Computed values

Task: estimate the DFT (r2SCAN) result for CoTcO3 (R-3).
Answer: volume 10.5 Å³ per atom

Q: What does r2SCAN+rVV10 give for YBiCoS5 (P1)?
A: The volume is 20.0 Å³ per atom.